{"formula": "MoVS3Se", "sg": "P3m1", "xc": "vdW-DF2", "DOS near EF (about ±0.2 eV) [states/eV per atom]": 0.180, "spin polarization P close to the Fermi level [%]": -49.16, "maximum local spin moment [μ_B]": 0.927}
{"formula": "Ti3Pb", "sg": "P63/mmc", "xc": "PBE", "DOS near EF (about ±0.2 eV) [states/eV per atom]": 1.111}
{"formula": "Cr3B4", "sg": "Immm", "case": "+3% biaxial strain in the (100) plane", "xc": "PBEsol", "DOS near EF (about ±0.2 eV) [states/eV per atom]": 0.669, "E_strain [meV/atom]": 27.36, "average in-plane stress (tensile positive) [GPa]": 18.75}
{"formula": "Cr2PBr2I", "sg": "Pmm2", "case": "spin polarization neglected", "xc": "rev-vdW-DF2", "DOS near EF (about ±0.2 eV) [states/eV per atom]": 1.317, "energy difference ΔE relative to the ferromagnetically initialised solution [meV per Cr atom]": 709.2}
{"formula": "W3Mo5", "sg": "C2/m", "xc": "r2SCAN", "DOS near EF (about ±0.2 eV) [states/eV per atom]": 0.472}
{"formula": "Cs4Ge3S3", "sg": "Fmm2", "case": "pressurized to 0.5 GPa", "xc": "r2SCAN", "DOS near EF (about ±0.2 eV) [states/eV per atom]": 0.262}
{"formula": "TiCoGe", "sg": "P-62m", "case": "-1.5% equibiaxial strain in (0001)", "xc": "PBEsol", "DOS near EF (about ±0.2 eV) [states/eV per atom]": 0.775, "maximum local spin moment [μ_B]": 0.001}
{"formula": "Mn2P", "sg": "P-62m", "case": "spins ferromagnetic", "xc": "PBEsol", "remark": "doubtful: the average over energy may be far from the value at the Fermi level itself, and can even change the other way", "DOS near EF (about ±0.2 eV) [states/eV per atom]": 0.882}
{"formula": "MgZrBi2", "sg": "R-3m", "case": "uniaxial strain ∥ [0001]: -0.5%", "xc": "LDA", "DOS near EF (about ±0.2 eV) [states/eV per atom]": 0.428, "average Fermi velocity [10⁵ m/s]": 4.855}
{"formula": "HfZrTi2N4", "sg": "Pmm2", "xc": "LAK", "DOS near EF (about ±0.2 eV) [states/eV per atom]": 0.268}
{"formula": "WN", "sg": "P63/mmc", "xc": "r2SCAN", "DOS near EF (about ±0.2 eV) [states/eV per atom]": 0.387, "average Fermi velocity [10⁵ m/s]": 8.363, "GH [GPa]": 250.0, "Young's modulus E in the Hill approximation [GPa]": 625.9, "ΔE relative to the WC-type structure [meV/atom]": -80.79, "Poisson's ratio (Voigt–Reuss–Hill average)": 0.252, "measured": "WN (phase not stated): Young's modulus 390 GPa (single crystal)"}
{"formula": "Ru2Si", "sg": "P63/mmc", "case": "on the lattice of Ni2Si", "xc": "AM05", "DOS near EF (about ±0.2 eV) [states/eV per atom]": 0.997}